Computed values

SiClCH3* → SiCH3* + Cl* on C49 TiSi2(021) (Si-terminated, a < c < b setting) by optB88-vdW//rev-vdW-DF2 (remark: not checked against measurements) -> reaction energy at infinite separation of the adsorbed species -0.54 eV
pristine (001) facet of monoclinic-phase HfO2, ordered monolayer of the sulfonic acid C12H26O3S (R-SO3H → RSO3* + H*, R = dodecyl, H* on a surface anion), 2.53 molecules/nm², 2 per cell by rev-vdW-DF2 (remark: not checked against measurements; includes a rearrangement of the surface) -> SAM formation energy per molecule vs the unfunctionalized surface and gas-phase precursor (negative if exothermic) -3.85 eV, area-normalised energy of reaction between the uncoated substrate and the vapour (negative when exothermic) -9.7 eV/nm²
wurtzite Al0.75Sc0.25N with 8.33% Mg and 8.33% Ti on the cation sublattice, σ = 0, monodomain, single SQS configuration, Al28Sc12Ti4Mg4N48 by LDA (remark: the same calculation in r2SCAN+rVV10 missed its lab check) -> d33 40.5 pm/V, d31 -14.1 pm/V, d15 -2.3 pm/V, effective d33,f of a film clamped by its substrate, along c 17.46 pm/V
Cl substituting for one Si atom at a depth of 4.5 Å in Si-terminated IrSi(011), cell edges b₀ < a₀ < c₀ by rev-vdW-DF2 (remark: a whole plane shifted sideways, so it may depend on the slab's size) -> height of Cl relative to the top atomic plane of the clean surface -4.38 Å, off-center displacement of Cl 0.31 Å, nearest-neighbor Cl–Ir distance 2.48 Å, nearest-neighbor Cl–Si distance 2.95 Å, net charge on chlorine (Bader partitioning) -0.36 e, greatest distance moved by a host atom 0.53 Å
vapor-phase conversion of RhCl3 and BH3 into RhHCl2 and BH2Cl by exchange of ligands by CCSD(T)//ωB97X-D3(BJ) (remark: not checked against measurements; a ground state's spin is unsure; a large T1 diagnostic) -> H(products) − H(reactants) at 298 K -116.9 kJ/mol
cyclo[CH2CH2CH2CH2CH2CH]* + * → cyclo[CH2CH2CH2CH2CHCH]* + H* over Mo(110) by harmonic transition-state theory on r²SCAN+rVV10//rev-vdW-DF2 (remark: the same calculation in rev-vdW-DF2 missed its lab check on barriers) -> log10 of the forward rate constant in s⁻¹ at 200 °C 12.3, log10 of the forward rate constant in s⁻¹ at 300 °C 12.3, log10 of the forward rate constant in s⁻¹ at 400 °C 12.4, log10 of the reverse rate constant in s⁻¹ at 300 °C, per site at unit coverages 3.7
Si(111):H (1 H per top Si) after H → Br exchange at 5.2 sites/nm², recoil ejection of Br from the surface, 4.904 eV Br recoil perpendicular to and away from the surface, outermost site, 1 Br–Si surface bond, cell area 1.15 nm², 0 K, one run by r²SCAN molecular dynamics -> maximum restoring force on the Br atom 2.38 eV/Å, upward displacement of the Br atom at maximum force 0.60 Å, ejection angle from the surface normal as the Br clears the surface 2 °, kinetic energy of the outgoing bromine atom transverse to the surface normal as it comes free 0.00 eV, kinetic energy Ek of the slab as the bromine atom comes free of the surface 0.35 eV, Δr_max of the slab atoms as the ejected Br comes clear 0.57 Å
gas-phase reaction Pd(acnac)2 → Pd(acnac) + acnac, acnac: 4-methylamino-3-penten-2-onato by ωB97M-V//PBE0-D3(BJ) (remark: not checked against measurements; unsure, as CCSD(T) disagrees) -> bond dissociation enthalpy, ΔH_298 346.6 kJ/mol, reaction free energy at 298 K and 1 bar 275 kJ/mol, reaction free energy at 500 K and 1 bar 225 kJ/mol, reaction free energy at 700 K and 1 bar 176 kJ/mol
gaseous Ta(NtBu)(NH2), name: amido(tert-butylimido)tantalum by B2GP-PLYP-D3(BJ)//ωB97X-D3(BJ) (remark: not checked against measurements) -> vertical photodetachment energy of the anion 1.19 eV
CH3NH* fragmentation step giving CH3* + NH* on a Ti5Si3(0001) slab with an Si/Ti mixed termination by RPBE//rev-vdW-DF2 (remark: not checked against measurements; its magnetic state may differ from rev-vdW-DF2's; the program warned about an electronic state) -> reaction energy at infinite separation of the adsorbed species -1.76 eV
wurtzite GaN with B on 4.17% of the cation sites, stress-free, one quasi-random Ga46B2N48 cell, uniform polarization reversal through the layered hexagonal structure by r²SCAN+rVV10 (remark: this method missed its lab check; real films switch at far lower fields) -> intrinsic coercive field for forward switching, from the steepest slope of the energy path 38.4 MV/cm, Ec (intrinsic, max. path slope, backward) 38.4 MV/cm
aqueous species MoOCl2(OH)2(H2O)⁻, distorted octahedron, spin multiplicity 2 by ωB97M-V/SMD//B3LYP-D4 with no outer waters -> IAO partial charge of Mo 1.61 e, mean IAO ligand charge ⟨q(Cl)⟩ -0.59 e, OH2 ligand group charge from intrinsic atomic orbital analysis 0.08 e, average OH ligand charge (IAO) -0.47 e, IAO charge on the oxo ligand -0.56 e, most positive IAO partial charge among the hydrogen atoms 0.419 e
HfZrO4 (Pc), Si-for-Hf substitution (SiHf), polar orthorhombic phase, Hf and Zr in alternate (001) planes, charge -1, spin 1/2, about C1 symmetry, nucleus: Si with 3 O at 1.67 to 1.70 Å, part of the defect and with the most spin by HSE (remark: the isotropic part lacks core polarization) -> smallest-magnitude principal value of the ²⁹Si hyperfine tensor -1646 MHz, ²⁹Si A-tensor principal component of second-largest magnitude -1648 MHz, ²⁹Si principal hyperfine coupling constant of largest magnitude -1824 MHz
NiAl (Pm-3m), step along [011] on the Al-ended (100) surface, unreconstructed, one layer high, from the vicinal (2 -1 1) surface with terraces 4.0 Å wide, third lowest-energy edge termination in PBEsol at midway chemical potentials, whose least coordinated atom is Al with 4 neighbours, with 1 more Al atom per period than the crystal and its terraces would have by LDA on rescaled PBEsol geometries (remark: such dipoles came out smaller than the few measured ones) -> electric dipole moment of one repeat length of step (positive for work function change ΔΦ < 0) -0.205 D
amorphous-phase Ga2O3, Ga atom (bonded to 4 O; 1.91 Å from the defect) at an O vacancy (charge +2; the missing O was bonded to 3 Ga; nearest metals Ga at 1.9 Å, Ga at 2.0 Å, Ga at 2.1 Å, Ga at 2.7 Å and Ga at 2.9 Å) by HSE06 on r²SCAN geometries (remark: such values missed their lab check; a learned potential made the glass; the sign means little, as η is near 1) -> ⁷¹Ga quadrupolar coupling constant C_Q -14.5 MHz
4H-SiC (P6_3mc), Al-for-Si substitution (AlSi), 4H polytype, charge 0, spin 1/2, on the hexagonal site of Si, about C1 symmetry, nucleus: Si with 4 C at 1.86 to 1.90 Å, 4.83 Å from the atom with the most spin by DD-PBE0 on HSE06 geometries (remark: the cell is far too small for this state; sensitive to the k-mesh; the isotropic part lacks core polarization) -> isotropic hyperfine constant a(²⁹Si) 9.62 MHz, ²⁹Si anisotropic HFCC A_aniso (A∥ = A_iso + 2A_aniso) -1.57 MHz